An O atom (bonded to 1 Ga at 1.89 Å and 3 Zn at 1.91 to 2.08 Å; 2.9 Å from the defect's centre; 3.8 Å into the amorphous InGaZn4O7 from the interface) at an O vacancy (charge 0; 1.0 Å into the amorphous InGaZn4O7 from the interface) in a stack of Al2O3 on InGaZn4O7 (both amorphous) was studied in HSE06 (remark: one small model of the interface; includes a wider rearrangement of the stack; atoms move off their sites), where its ground-state intrinsic atomic orbital charge q_IAO of O equals -1.16 e.